r2SCAN predicts that monoclinic BaIrAs2 (P2_1/m) has a magnetic moment per atom of 0.00 Bohr magnetons per atom. r2SCAN predicts that trigonal Ga8Sn3O16 (P-3m1) has a magnetic moment per atom of 0.00 Bohr magnetons per atom. r²SCAN+rVV10 predicts that monoclinic AgVP2S6 (P2/c) has a magnetic moment per atom of 0.00 Bohr magnetons per atom. r2SCAN predicts that cubic Cs16Ag7BiIn8Cl48 (Fm-3m) has a magnetic moment per atom of 0.00 Bohr magnetons per atom.